DFT results

Calculations on RbRhSe2 [R3m] with PBEsol on HSE06 bands + SOC yield a one-third of the trace of the electron mobility tensor at 300 K of 205.1 cm²/(V s), a μ<sub>e</sub> in the basal plane at 300 K of 259.6 cm²/(V s) and a mobility of electrons parallel to the c axis at T = 300 K of 96.28 cm²/(V s).

With HSE06+BSE, we obtain for alpha-cristobalite GeO<sub>2</sub> [P4<sub>1</sub>2<sub>1</sub>2, tetragonal] (-1.5% isotropic strain within the (100) plane) an E<sub>b</sub>^exc of the direct-exciton ground state of 0.869 eV and a n at 589 nm including e–h interaction of 1.798. Experimentally, unstrained GeO2 (hexagonal, P3121) has a refractive index of 1.71.